DFT results

When ScHfTaO$_6$ (scandium hafnium tantalum oxide) (P4$_2$nm) (uniaxial strain ε = +1.5% along [100]) is calculated with MACE-MPA-0+D3(BJ) (machine-learned potential), the energy relative to the unstrained cell is 1.073 meV/atom and the uniaxial stress, positive in tension is 1.920 GPa.
When Si$_2$CN$_4$ (Aea2) ((001)-plane biaxial strain: -0.5%) is calculated with r2SCAN meta-GGA, the energy relative to the unstrained cell is 0.852 meV/atom and the mean in-plane stress, positive in tension is -2.056 GPa.
We ran rigid-ion Morse (force field) on Sr$_2$CaO$_3$ (strontium calcium oxide) (P$\bar{3}$m1) ((0001)-plane biaxial strain: +1%) and found that its energy relative to the unstrained cell is 1.311 meV/atom and its mean in-plane stress, positive in tension is 1.298 GPa.
We ran r2SCAN meta-GGA on InAl3P3As (Pmm2) (+1.5% biaxial strain in the (001) plane, other dimensions held) and found that its energy relative to the unstrained cell is 5.566 meV/atom and its mean in-plane stress, positive in tension is 2.581 GPa.
We ran PET-OMat-S+D3(BJ) (machine-learned potential) on Ba$_3$SrNb$_2$O$_9$ (barium strontium niobium oxide) (P$\bar{3}$m1) ((0001)-plane biaxial strain: +2.4%) and found that its energy relative to the unstrained cell is 9.665 meV/atom and its mean in-plane stress, positive in tension is 4.036 GPa.
When Sc$_4$Se$_3$STe$_2$ (C2) ((010)-plane biaxial strain: -1%) is calculated with r2SCAN meta-GGA, the energy relative to the unstrained cell is 2.142 meV/atom and the mean in-plane stress, positive in tension is -1.311 GPa.
We ran SevenNet-l3i5 (machine-learned potential) on Zr2SiGeO8 (I-4m2) (-1% biaxial strain in the (110) plane) and found that its energy relative to the unstrained cell is 2.117 meV/atom and its mean in-plane stress, positive in tension is -2.888 GPa.
When In$_4$Se$_5$S (Cm) (uniaxial strain ε = +1.2% along [010]) is calculated with DFT-LDA, the energy relative to the unstrained cell is 0.843 meV/atom and the uniaxial stress, positive in tension is 0.926 GPa.
We ran PET-OMat-S (machine-learned potential) on AlGaB$_2$Sb$_4$ (Pmm2) ((001)-plane biaxial strain: +2%) and found that its energy relative to the unstrained cell is 6.058 meV/atom and its mean in-plane stress, positive in tension is 2.022 GPa.
When NaICl$_2$ (C2/c) ((001)-plane biaxial strain: +1%) is calculated with DFT (PBEsol), the energy relative to the unstrained cell is 0.307 meV/atom and the mean in-plane stress, positive in tension is 0.161 GPa.
We ran r2SCAN meta-GGA on Li2ClI (I-42d) (-1.5% biaxial strain in the (001) plane) and found that its energy relative to the unstrained cell is 0.748 meV/atom and its mean in-plane stress, positive in tension is -0.316 GPa.
We ran DFT (PBEsol) on WO$_3$ (tungsten oxide) (P$\bar{4}$2$_1$m) ((100)-plane biaxial strain: -1.5%) and found that its energy relative to the unstrained cell is 1.457 meV/atom and its mean in-plane stress, positive in tension is -1.652 GPa.
When Al$_2$PAs (P3m1) ((0001)-plane biaxial strain: -1.2%) is calculated with DFT (PBEsol), the energy relative to the unstrained cell is 3.517 meV/atom and the mean in-plane stress, positive in tension is -2.158 GPa.
When SnSi$_5$ (tin silicide) (Imm2) (uniaxial strain ε = -1.5% along [001]) is calculated with r2SCAN meta-GGA, the energy relative to the unstrained cell is 1.786 meV/atom and the uniaxial stress, positive in tension is -1.692 GPa.
We ran DFT (PBEsol) on Sn2Si3Ge3 (Pm) (+2% uniaxial strain along [001]) and found that its energy relative to the unstrained cell is 3.482 meV/atom and its uniaxial stress, positive in tension is 2.308 GPa.
When Cd$_2$PbSeTe$_2$ (Cm) (uniaxial strain ε = +1.5% along [010]) is calculated with DFT-LDA, the energy relative to the unstrained cell is 0.694 meV/atom and the uniaxial stress, positive in tension is 0.466 GPa.
When PbGaIO$_6$ (P312) ((0001)-plane biaxial strain: -0.5%) is calculated with MACE-MPA-0 (machine-learned potential), the energy relative to the unstrained cell is 0.532 meV/atom and the mean in-plane stress, positive in tension is -1.182 GPa.
We ran r2SCAN meta-GGA on 4H-ZnS (uniaxial strain ε = +1.6% along [0001]) and found that its energy relative to the unstrained cell is 1.849 meV/atom and its uniaxial stress, positive in tension is 2.084 GPa.
We ran PET-OMAD-S (machine-learned potential) on α-SrSiO$_3$ ((100)-plane biaxial strain: +1.6%) and found that its energy relative to the unstrained cell is 3.467 meV/atom and its mean in-plane stress, positive in tension is 2.280 GPa.
We ran Tersoff (force field) on GaN (gallium nitride) (R3m) ((0001)-plane biaxial strain: -1.6%) and found that its energy relative to the unstrained cell is 7.868 meV/atom and its mean in-plane stress, positive in tension is -7.047 GPa.
We ran r2SCAN meta-GGA on AlBN$_2$ (P$\bar{4}$m2) ((110)-plane biaxial strain: +1.5%) and found that its energy relative to the unstrained cell is 5.138 meV/atom and its mean in-plane stress, positive in tension is 6.962 GPa.
When GaAl$_3$P$_2$As$_2$ (Amm2) (uniaxial strain ε = +1.6% along [100]) is calculated with GFN1-xTB (tight binding), the energy relative to the unstrained cell is 1.553 meV/atom and the uniaxial stress, positive in tension is 1.403 GPa.
When Sr$_3$Sc$_2$O$_6$ (strontium scandium oxide) (I4/mmm) ((001)-plane biaxial strain: +2.4%) is calculated with r2SCAN meta-GGA (remark: doubtful: two programs disagree under PBEsol), the energy relative to the unstrained cell is 12.50 meV/atom.
When BaTaNbO6 (Cm) (+0.75% uniaxial strain along [001]) is calculated with r2SCAN meta-GGA, the energy relative to the unstrained cell is 0.339 meV/atom and the uniaxial stress, positive in tension is 0.909 GPa.
We ran DFT (PBEsol) on Al$_2$In$_5$P$_4$As$_3$ (R3m) ((0001)-plane biaxial strain: +2.4%) and found that its energy relative to the unstrained cell is 11.88 meV/atom and its mean in-plane stress, positive in tension is 3.065 GPa.
When B$_2$NP (R3m) ((10$\bar{1}$0)-plane biaxial strain: +4.5%) is calculated with DFT (PBEsol), the energy relative to the unstrained cell is 56.37 meV/atom and the mean in-plane stress, positive in tension is 21.39 GPa.
When Pb$_3$O$_4$ (lead oxide) (Pbam) (uniaxially strained by +4.5% along [010], zero transverse strain) is calculated with r2SCAN+rVV10, the energy relative to the unstrained cell is 10.51 meV/atom and the uniaxial stress, positive in tension is 4.190 GPa.
When wurtzite GaAs (P63mc) (-1.5% biaxial strain in the (11-20) plane) is calculated with r2SCAN+D3(BJ)-ATM, the energy relative to the unstrained cell is 5.332 meV/atom and the mean in-plane stress, positive in tension is -2.561 GPa.
We ran DFT-LDA on Ba$_4$O$_3$ (barium oxide) (P$\bar{4}$3m) ((111)-plane biaxial strain: +2.4%) and found that its energy relative to the unstrained cell is 5.064 meV/atom and its mean in-plane stress, positive in tension is 1.197 GPa.
When Ga3AlPAs3 (Amm2) (+1.5% biaxial strain in the (001) plane, other dimensions held) is calculated with DFT (PBEsol), the energy relative to the unstrained cell is 5.006 meV/atom and the mean in-plane stress, positive in tension is 2.346 GPa.
When IrN$_2$ (iridium nitride) (P2$_1$/c) (uniaxially strained by +1.5% along [100], zero transverse strain) is calculated with DFT (PBEsol), the energy relative to the unstrained cell is 4.923 meV/atom and the uniaxial stress, positive in tension is 11.41 GPa.
We ran CHGNet 0.3.0+D3(BJ) (machine-learned potential) on Rb$_4$HClBr$_2$ (P2/m) (uniaxially strained by -3% along [001], zero transverse strain) and found that its energy relative to the unstrained cell is 2.391 meV/atom and its uniaxial stress, positive in tension is -0.687 GPa.